formula & system & functional & remark & binding energy (positive if bound) relative to a free S atom (Fermi level at the VBM of amorphous InGaZnO4) [eV] & binding energy (positive if bound) relative to a free S atom (Fermi level at mid-gap of amorphous InGaZnO4) [eV] \\
\hline
V_O with added S near the a-Al2O3/a-InGaZnO4 interface & 0.7 Å into the amorphous InGaZnO4 from interface 2 & DFT-HSE06 & one site in one model; a lower structure may be missing; includes a wider rearrangement of the stack; an unsure charge correction; not checked against measurements & 6.49 & 3.86 \\
near-interfacial V_O defect with one S atom added, a-SiO2 on a-InGaZnO4, model #2 & 1.3 Å into the amorphous InGaZnO4 from interface 2 & DFT-r2SCAN & one site in one model; a lower structure may be missing; includes a wider rearrangement of the stack; an unsure charge correction; its depth differs with its charge; not checked against measurements & 4.62 & 3.11 \\